Simulation summary

With MACE-MPA-0 (machine-learned potential), we obtain for Sc2VAlN (space group P4/mmm) a K0 of 120 GPa.

With PET-OMAD-S (machine-learned potential), we obtain for W4SiGe7 (space group Imm2) a K0 of 190 GPa.

With PBEsol, we obtain for As4Rh4SSe3 (space group Cm) a K0 of 148 GPa.

Calculations on chalcopyrite As2BeGe with PET-OMAD-S (machine-learned potential) yield a K0 of 70 GPa.

Calculations on LaO (space group Fm-3m) with PBEsol yield a K0 of 141 GPa.

With PET-MAD-S 1.6 (machine-learned potential), we obtain for Al6AsP3Sb2 (space group P3m1) a K0 of 68 GPa.

Calculations on CGe8Si (space group R3m) with PET-OMAD-S (machine-learned potential) yield a K0 of 76 GPa.

Calculations on Al3In5Sb8 (space group Cm) with PBEsol yield a K0 of 46 GPa.